{"compound": "rutile GeO2", "space_group": "P42/mnm", "system": "As on Ge's site next to Si on Ge's site, charge +1, atom: As with 6 O at 1.83 to 1.86 Å, part of the defect", "method": "HSE06 ΔSCF on r²SCAN geometries", "remark": "such values missed their lab check", "As 3d core-level binding energy shift relative to substitutional As on the Ge site in charge state +1 [eV]": -0.03}